Calculations on Hf(N(CH3)2)3Cp(NH) adsorbed on Hf/N-terminated HfN(100) with rev-vdW-DF2 yield a closest Hf(ads)–N(surf) contact of 2.43 angstrom, a minimum Hf-Hf bond length between adsorbate and surface of 3.40 angstrom, a closest N(ads)–Hf(surf) contact of 2.10 angstrom, a length of the longest Hf-N bond within the adsorbed species of 2.81 angstrom, a length of the longest C-N bond within the adsorbed species of 1.47 angstrom and a length of the longest Hf-C bond within the adsorbed species of 2.62 angstrom.